Simulation summary

ZrNi2Zn20 [Fd-3m]
functional: DFT (r2SCAN)
field gradient Vzz (Zr): 0.00 ×10²¹ V/m²
field gradient Vzz (Ni): -3.46 ×10²¹ V/m²
field gradient's asymmetry (Ni): 0.00
quadrupole coupling size (Ni): 13.5 MHz
highest NQR line (Ni): 6.77 MHz